Computed values

r2SCAN+rVV10 with HSE06 band edges predicts that rock-salt LiI(110) on orthorhombic Zn2SnO4(010) [spinel (110)], fit 2 has a valence-band edge of LiI above that of Zn2SnO4 of 1.17 eV and a conduction-band edge of LiI above that of Zn2SnO4 of 3.32 eV. r2SCAN+rVV10 with HSE06 band edges gives trigonal AlPO4(0001) on aragonite-type LaBO3(100) a valence-band edge of AlPO4 above that of LaBO3 of -0.458 eV and a conduction-band edge of AlPO4 above that of LaBO3 of 0.649 eV. r2SCAN+rVV10 with HSE06 band edges gives cubic NaCl(100) on tetragonal AlInAs2(001) [zincblende (100)] a valence-band edge of NaCl above that of AlInAs2 of -3.42 eV and a conduction-band edge of NaCl above that of AlInAs2 of 1.87 eV. r2SCAN+rVV10 with HSE06 band edges gives hexagonal AlN(0001)A on SiC(111)B [F-43m] a valence-band edge of AlN above that of SiC of -1.13 eV and a conduction-band edge of AlN above that of SiC of 2.29 eV. Measurements on the interface of SiC with AlN find a conduction band offset of 1.7 eV (AlN's edge is the higher, SiC is the 4H polytype). Measurements on the interface of SiC with AlN (wurtzite) find a valence band offset of 1.7 eV (in size, film, AlN grown on 6H-SiC, strained, extrapolated to zero thickness). r2SCAN+rVV10 with HSE06 band edges gives cubic CuI(110) on cubic InAs(110) a valence-band edge of CuI above that of InAs of -0.258 eV and a conduction-band edge of CuI above that of InAs of 2.01 eV. r2SCAN+rVV10 with HSE06 band edges gives Fm-3m NaF(100) on Fm-3m PbSe(100), fit 2 a valence-band edge of NaF above that of PbSe of -4.41 eV and a conduction-band edge of NaF above that of PbSe of 4.11 eV. r2SCAN+rVV10 with HSE06 band edges gives 4H-CdBr2(0001) [4H polytype] on rhombohedral RbYS2(0001) a valence-band edge of CdBr2 above that of RbYS2 of -3.49 eV and a conduction-band edge of CdBr2 above that of RbYS2 of -2.82 eV. r2SCAN+rVV10 with HSE06 band edges predicts that rhombohedral SbI3(0001) on cubic C(111) has a valence-band edge of SbI3 above that of C of 0.597 eV and a conduction-band edge of SbI3 above that of C of -2.52 eV. r2SCAN+rVV10 with HSE06 band edges gives columbite MgNb2O6(100) on ferroelectric orthorhombic HfO2(210) a valence-band edge of MgNb2O6 above that of HfO2 of -0.488 eV and a conduction-band edge of MgNb2O6 above that of HfO2 of -1.35 eV. r2SCAN+rVV10 with HSE06 band edges predicts that monoclinic ZrO2(11-1) on monoclinic HfO2(11-1) has a valence-band edge of ZrO2 above that of HfO2 of -0.201 eV and a conduction-band edge of ZrO2 above that of HfO2 of -0.665 eV. r2SCAN+rVV10 with HSE06 band edges predicts that rhombohedral YOF(0001) on tetragonal Bi2O2Se(101) has a valence-band edge of YOF above that of Bi2O2Se of -2.88 eV and a conduction-band edge of YOF above that of Bi2O2Se of 2.83 eV. r2SCAN+rVV10 with HSE06 band edges gives Fm-3m NaCl(100) on Fm-3m PbTe(100) a valence-band edge of NaCl above that of PbTe of -3.09 eV and a conduction-band edge of NaCl above that of PbTe of 3.21 eV. r2SCAN+rVV10 with HSE06 band edges predicts that cubic KMgF3(110) on cubic MgAl2O4(110), fit 2 has a valence-band edge of KMgF3 above that of MgAl2O4 of -2.64 eV and a conduction-band edge of KMgF3 above that of MgAl2O4 of -0.115 eV. r2SCAN+rVV10 with HSE06 band edges gives tetragonal MgF2(100) on delafossite CuCrO2(1-102) a valence-band edge of MgF2 above that of CuCrO2 of -5.27 eV and a conduction-band edge of MgF2 above that of CuCrO2 of 1.10 eV. r2SCAN+rVV10 with HSE06 band edges predicts that cubic SrTiO3(110) on cubic ZnS(110) has a valence-band edge of SrTiO3 above that of ZnS of -1.91 eV and a conduction-band edge of SrTiO3 above that of ZnS of -1.97 eV. r2SCAN+rVV10 with HSE06 band edges predicts that cubic C(110) on monoclinic As2Se3(010), fit 2 has a valence-band edge of C above that of As2Se3 of -1.19 eV and a conduction-band edge of C above that of As2Se3 of 2.15 eV.